{"compound": "NTiZr(0 1 0) slab", "space_group": "Pmmn", "system": "10.3-Å-thick slab", "method": "rMS-RPBEl", "remark": "doubtful: it includes the strain energy of another functional's geometry", "specific surface energy [J m⁻²]": 1.67}
{"compound": "InN₆Sc₂Y₃", "space_group": "P2/m", "system": "C at the N position (next to 2 Sc and 4 Y), substituted fraction x = 1/12", "method": "r2SCAN+D3(BJ)-ATM", "remark": "doubtful: the k-mesh, or the interpolation on it, may be too coarse", "cell spin magnetic moment [μ_B]": 0.259, "highest spin moment of any atom [μ_B]": 0.135}
{"compound": "Hf₂SSe₃", "space_group": "Pmn2₁", "system": "atomically thin sheet, thickness 1 layer", "method": "rVV10", "cleaving energy [J m⁻²]": 0.35}
{"compound": "Pd₂Se₃Sn₂Te₅", "space_group": "P1", "method": "r²SCAN", "electronic DOS in a window of about ±0.4 eV centered on the Fermi energy [states/eV per atom]": 0.489}
{"compound": "Al₈CuFeIr₄", "space_group": "Pmmm", "method": "PET-OMat-S (machine-learned potential)", "E_f [eV atom⁻¹]": -0.63}
{"compound": "MgNaO₂Rb(0 0 1) slab", "space_group": "C2/c", "system": "9.3-Å-thick slab", "method": "HLE16", "IP [eV]": 3.98}
{"compound": "Cu2SO5", "space_group": "C2/m", "measured": "formation enthalpy -1.213 eV/atom (single crystal, 298 K)", "method": "PBEsol", "E_f [eV atom⁻¹]": -1.00}
{"compound": "BaNbRhAs2", "space_group": "I-4m2", "system": "(100) surface, 12.2 Å film", "method": "MS1", "work function [eV]": 3.81}